Simulation summary

According to DFT-PBEsol, 6-atom Mg cluster on H-passivated Si(111) with one H per surface Si atom (lowest-energy structure found, unreacted with the surface) (remark: the same calculation in r2SCAN+rVV10 missed its lab check; a larger cell may hold a lower, longer shape; rests on an intact structure that is metastable against reacting with the surface) has a ΔE for detaching one adatom to infinite separation on the surface of 0.89 eV and a ΔE of fission into supported clusters of size 4 and 2 of 1.15 eV.